First-principles data

hybrid DFT (HSE06) gives Sn2BaP2 (space group R-3m) a theoretical direct band gap of 0.19 eV.
hybrid DFT (HSE06) gives Th2AsO3 (space group C2/m) a theoretical direct band gap of 1.63 eV.
hybrid DFT (HSE06) gives sodium potassium fluorosilicate (space group R3) a theoretical direct band gap of 9.53 eV.
r2SCAN+rVV10 gives K2NaB3F12 (space group P2_13) a theoretical direct band gap of 8.56 eV.
hybrid DFT (HSE06) predicts that Pb3V2O8 (space group R-3m) has a theoretical direct band gap of 4.36 eV.
hybrid DFT (HSE06) gives pyrochlore praseodymium stannate (remark: 4f levels left out) a theoretical direct band gap of 4.39 eV and a theoretical energy gap including spin-orbit interaction of 4.38 eV.
hybrid DFT (HSE06) predicts that mercurous sulphate (space group P2/c) has a theoretical direct band gap of 4.07 eV.
hybrid DFT (HSE06) gives TaLaSiO6 (space group P312) a theoretical direct band gap of 5.30 eV.
hybrid DFT (HSE06) predicts that ZnHgPO4 (space group P-1) has a theoretical direct band gap of 4.51 eV and a theoretical energy gap including spin-orbit interaction of 4.48 eV.
hybrid DFT (HSE06) predicts that Sc2S2BrCl (space group Pmm2) has a theoretical direct band gap of 3.08 eV.
hybrid DFT (HSE06) predicts that CdNaSb (space group P6_3mc) has a theoretical direct band gap of 0.43 eV.
hybrid DFT (HSE06) gives Hg2S2O7 (space group C2/c) a theoretical direct band gap of 4.27 eV.
hybrid DFT (HSE06) predicts that CsSnSb (space group Imm2) has a theoretical direct band gap of 1.27 eV.
hybrid DFT (HSE06) predicts that AgYS2 (space group I4_1md) has a theoretical direct band gap of 3.25 eV.
hybrid DFT (HSE06) gives PbBa2TeO6 (space group R-3) a theoretical direct band gap of 4.15 eV, a calculated density of 7.24 g/cc and an energy relative to competing phases of -13 meV/atom.
hybrid DFT (HSE06) predicts that Cs2TeI2Cl4 (space group C2/m) has a theoretical direct band gap of 2.85 eV.